Simulation summary

Bi$_{2}$Se$_{3}$ [R$\bar{3}$c], fixed Bi$_{2}$S$_{3}$ cell
functional: r2SCAN+D4
calculated band gap: 0.59 eV
expt.: unstrained Bi2Se3 (tetradymite, R-3m): band gap = 0.27 eV (298 K)

B19 TiNi
functional: TM
calculated band gap: 0.00 eV
expt.: TiNi (phase not stated): band gap = 0 eV (metallic, no gap)